Computed values

compound, space group, method, directional harmonic mean hole mass ⟨1/m_h*⟩⁻¹ [mₑ], Voigt–Reuss–Hill shear modulus [GPa], E_VRH [GPa], elastic stiffness coefficient c11 [GPa], elastic stiffness coefficient c12 [GPa]
CsLiZrF6, P312, PBEsol, 2.454, 10.00, 26.24, 41.24, 18.72